## ordered MgSnS0.5Te1.5 (P4mm)
DFT-r2SCAN results
remark: doubtful: the gap is so narrow that the bands may be inverted
reciprocal of the direction-averaged inverse hole effective mass: 0.129 m_e

## CuCPS (R3m)
DFT-PBEsol results
reciprocal of the direction-averaged inverse hole effective mass: 0.486 m_e